B4 H4 S6 (P-1, No. 2) was studied in r²SCAN+D4, where its ρ equals 1.65 g/cc and its signed distance to the hull of all other phases (positive above) equals 145 meV/atom. Mn1 Na2 S6 (R-3, No. 148) was studied in DFT-r2SCAN, where its ρ equals 2.71 g/cc, its signed distance to the hull of all other phases (positive above) equals 65 meV/atom and its atomisation energy per atom equals 3.25 eV/atom. Within r²SCAN+rVV10, O5 U1 Zr1 (C2/c, No. 15) is found to have a ρ of 6.76 g/cc, a signed distance to the hull of all other phases (positive above) of 30 meV/atom and an atomisation energy per atom of 7.20 eV/atom. Al3 Li1 P2 S2 (P-4m2, No. 115) was studied in DFT-r2SCAN, where its magnetization M equals 0.0 μB/atom.